{"formula": "PdPtS₄", "case": "2D sheet", "xc": "DFT-PBEsol", "lattice constant a [Å]": 3.520, "lattice constant b [Å]": 6.091, "height between the outermost atoms [Å]": 2.447}